{"formula": "initially bare NiSi(010), in the setting Pnma, whose b is the shortest axis, after adsorbing 10.6 N per nm²", "case": "1.13 nm² cell", "xc": "r2SCAN+rVV10", "remark": "a rebuilt layer, which a real surface needn't reach; from a provisional projection; the starting surface has a lower form", "⟨ICOHP⟩_N–Ni for added N bonded to 1 Ni and 3 Si [eV]": -0.67, "ICOBI N–Ni bond order averaged over added N with 1 Ni and 3 Si neighbors": 0.11, "average N–Si ICOHP of added N atoms bonded to 1 Ni and 3 Si [eV]": -7.31, "mean ICOBI bond order per N–Si bond for added N bonded to 1 Ni and 3 Si": 0.74}